Computed values

C₆H₇N₃O₂ in P2₁/c, monoclinic / r2SCAN+rVV10 / electron mass 32° off the [101] direction 11 m_e / electron effective mass along b 16 m_e / electron mass 24° off the [10−1] direction 33 m_e
Fe2Nb2O7 in C2/m / r2SCAN+U / electron mass 15° off the [10−1] direction 2.1 m_e / electron mass 2° off the [101] direction 2.2 m_e / electron effective mass along b 2.6 m_e
SnCrBa₂O₆ in I4/mmm, tetragonal / r2SCAN+U / ab-plane effective electron mass 2.4 m_e / electron effective mass along c 22 m_e
VTiNaCl₆ in C2/c, monoclinic / r2SCAN+U / mn* at 5° to the bc-plane normal 12 m_e / electron mass 5° off the c-axis 50 m_e
C₁₇H₁₅N₇O in P-1, triclinic / r2SCAN+rVV10 / electron mass 2° off the [101] direction 1.5 m_e / electron effective mass at 17° from the a axis 23 m_e
PrMoO4 in C2/c / r2SCAN+U / electron effective mass at 15° from c* 0.77 m_e / electron effective mass along b 1.2 m_e / electron effective mass at 15° from the a axis 1.9 m_e
RuFeV₂As₂ in Pm, monoclinic / r2SCAN / electron mass 23° off the [101] direction 0.57 m_e / electron effective mass perpendicular to that direction 0.56 m_e
K2CaNb2O7 in I4/mmm / r2SCAN / ab-plane effective electron mass 0.32 m_e
NaKCs₂Te₂ in Ibam, orthorhombic / r2SCAN+rVV10 / electron effective mass along b 0.26 m_e / electron effective mass along the a axis 0.27 m_e / electron effective mass along c 0.28 m_e
CdHPO₃ in R-3, rhombohedral / r2SCAN / ab-plane effective electron mass 0.53 m_e / electron effective mass along c 0.49 m_e
V₂NaO₄ in Pmc2₁, orthorhombic / r2SCAN+U / electron effective mass along c 6.2 m_e / electron effective mass along the a axis 7.8 m_e
Sc₂CF₂ in P-3m1, trigonal / r2SCAN+rVV10 / ab-plane effective electron mass 0.52 m_e / electron effective mass along c 1.5 m_e